Calculated properties

Compound & Symmetry & System & Theory & Result \\
\hline
rhombohedral LiPC2O6 & R32 & at the lattice parameters of LiFeC2O6 & PBE & average nearest-neighbour interatomic distance 1.470 Å; average nearest-neighbor distance at the 6-coordinate P site 2.094 Å \\
monoclinic Li2GaAlO4 & C2/m & biaxially strained by -1.5% in the (010) plane & HSE06@PBE & theoretical band gap 6.84 eV \\
Li2NbAsO6 & R3 & - & PBE & V/N 10.7 Å³/atom \\
monoclinic CuGaSSe & Cc & P = 4 GPa & PBEsol & longest center-to-vertex distance in the S coordination polyhedron 2.279 Å; volumetric strain -4.456 % \\